Simulation summary

With SevenNet-l3i5 (machine-learned potential), we obtain for a freestanding sheet of PbFI (in-plane ε_xx = ε_yy = -1.5%) an energy relative to the unstrained cell of 2.035 meV/atom and a mean in-plane stress, positive in tension of -0.741 N/m.